Calculations on Ti8V4Pd3Au (Cm, #8) with HSE06 (remark: doubtful: it includes the strain energy of another functional's geometry) yield an excess enthalpy over a mechanical mixture of Ama2 Ti2VAu and Ama2 Ti2VPd of -3.892 meV/atom.